Calculated properties

| formula | symmetry | case | method | C$_{13}$ [GPa] | C$_{33}$ [GPa] | C$_{44}$ [GPa] | Poisson's ratio (Voigt–Reuss–Hill average) | aggregate compressional wave velocity V$_P$ [km/s] | v$_t$ (polycrystal) [km/s] |
|---|---|---|---|---|---|---|---|---|---|
| Ta$_2$Ge | I4/mmm, no. 139 | constrained to the Ta$_2$Sn lattice | PBEsol | 62.88 | 246.3 | 56.98 | 0.263 | 4.014 | 2.277 |